Calculated properties

## PbH3Br (Cmc21), at 7.5 GPa
r2SCAN+D3(BJ) results
remark: doubtful
hole mass (harmonic mean over directions): 0.657 m_e

## CuAg3Hg2Si2S8 (P1), at p = 1.5 GPa
r2SCAN meta-GGA results
hole mass (harmonic mean over directions): 0.681 m_e

## CaGe4O9 (C2), (010)-plane biaxial strain: +0.5%
DFT (PBEsol) results
remark: doubtful
hole mass (harmonic mean over directions): 3.653 m_e

## MgVO3 (Cmcm), +2.4% biaxial strain in the (100) plane, other dimensions held
HSE06 hybrid DFT results
hole mass (harmonic mean over directions): 4.995 m_e
largest spin moment on one atom: 1.033 μB
energy relative to the unstrained cell: 14.27 meV/atom
mean in-plane stress, positive in tension: 6.770 GPa

## CaMgZr2O6 (Pmn21)
mBJ results
hole mass (harmonic mean over directions): 1.134 m_e

## C22H12Te4 (P-1)
SG4 results
remark: doubtful
hole mass (harmonic mean over directions): 2.375 m_e

## Cd4SnSe5 (I-4), on the lattice of Cd4ZnSe5
mBJ results
remark: doubtful
hole mass (harmonic mean over directions): 5.385 m_e

## C6H6IP (P21/m), -2.4% strain along the [010] axis, no transverse cell relaxation
r2SCAN+D3(BJ) results
hole mass (harmonic mean over directions): 2.878 m_e
energy relative to the unstrained cell: 0.370 meV/atom
uniaxial stress, positive in tension: -0.415 GPa

## chalcopyrite zinc silicon phosphide (I-42d), (001)-plane biaxial strain: +0.8%
mBJ results
hole mass (harmonic mean over directions): 0.377 m_e
expt.: unstrained ZnSiP2 (I-42d): hole mass 0.4 m_e (300 K, Hall effect)

## trigonal Se (P3121), +1.5% uniaxial strain along [11-20]
r2SCAN+D3(BJ) results
remark: doubtful
hole mass (harmonic mean over directions): 0.392 m_e
expt.: unstrained Se (trigonal, P3121): hole mass 1.4 m_e (density-of-states)

## C21H12OSe2 (P2/c)
BEEF-vdW results
hole mass (harmonic mean over directions): 2.160 m_e

## Al2Ti2O7 (C2/c), +2.25% uniaxial strain along [001], other dimensions held
r2SCAN meta-GGA results
hole mass (harmonic mean over directions): 2.381 m_e
energy relative to the unstrained cell: 3.632 meV/atom
uniaxial stress, positive in tension: 4.793 GPa